Task: estimate the DFT-LDA result for ordered Mg0.4Cd0.6S0.8Se0.2(11-20) surface (No. 160) (film thickness 6.2 Å) (remark: doubtful: it includes the strain energy of another functional's geometry).
Answer: surface energy per unit area 0.67 J m-2

Task: estimate the DFT-LDA result for a neutral Cl vacancy (V_Cl) in a sheet of cobalt(III) chloride (32-site supercell, μ_Cl at the Cl-rich limit) (remark: doubtful).
Answer: energy of formation 2.77 eV

Q: What does HSE12 give for rutile magnesium fluoride(001) surface (No. 136) (film thickness 13.8 Å)?
A: The theoretical direct gap Eg,dir is 8.669 eV.
In experiments on bulk MgF2 (P42/mnm), the optical gap is 11.8 eV (single crystal, approximate one-photon absorption edge).

Q: What does HSE give for a 2D form of rhodium manganese telluride RhMn3Te8 (No. 166) (layer count 1)?
A: The D(E) averaged from about 0.2 eV below to about 0.2 eV above EF is 0.243 states/eV per atom and the maximum local spin moment is 3.879 μB.

Task: estimate the GGA-PBEsol result for ordered Pb2SnSTe0.5Se1.5 (No. 38).
Answer: V/N 28.0 Å^3/atom

Q: What does HSE give for NaLiMgCoF6 (R3)?
A: The V/N is 11.2 Å^3/atom.

Q: What does r²SCAN give for intermetallic NbV2Ga2(001) surface (No. 12) (film thickness 9.7 Å)?
A: The surface energy per unit area is 2.20 J m-2.

Q: What does HSE give for a neutral La-on-Y antisite defect (La_Y) in intermetallic LaYGaAl (No. 216) (vs. pure elements, 32 atoms/cell) (remark: doubtful: it includes the strain energy of another functional's geometry)?
A: The energy of formation is 0.20 eV.

Q: What does MACE-MPA-0 (machine-learned potential) give for lead hafnate (No. 167)?
A: The ΔEf is -2.73 eV atom⁻¹.

Task: estimate the r²SCAN result for ScCuSeS (Cm) (remark: doubtful).
Answer: electron band mass 0.74 m_e

Task: estimate the GGA-PBEsol result for a (0001) slab of intermetallic Zr2CuZn6 (approximately 11 Å thick, indexed in the ordered unit cell, with Hg on the outermost Zn sites).
Answer: workfunction 4.61 eV

Task: estimate the r²SCAN result for a neutral Sb vacancy (site 3 of 5) in In3Ga4As2Sb5 (P1) (28-atom cell).
Answer: mean radial displacement of the defect's first coordination shell (positive outward) -0.277 Å and maximum atomic displacement in the host lattice 0.926 Å